Calculated properties

thermal atomic layer deposition of MoSi2 from MoCl4 followed by Si2Cl6 and then H2 on the Mo/Si-terminated (110) surface of tetragonal MoSi2, doses: 10 Pa for 2 s then 100 Pa for 10 s then 100 Pa for 10 s, with 5 s purges
functional: a mean-field microkinetic model on RPBE//rev-vdW-DF2 (worse than guessing on published processes)
remark: this model missed its lab check; some by-products' volatility is assumed; self-limited growth
net Mo gain per ALD cycle at a substrate temperature of 200 °C: 1.3 atoms/nm²
net Si gain per ALD cycle at a substrate temperature of 200 °C: 2.6 atoms/nm²